Calculated properties

Crystal & Space group & Method & Remark & Mixing energy relative to W$_3$Sn and Ta$_3$Sn in the Pm$\bar{3}$n structure [meV atom⁻¹] \\
\hline
SnTa$_2$W & Ama2, No. 40 & hybrid DFT (HSE06) & doubtful: it includes the strain energy of another functional's geometry & -87.96 \\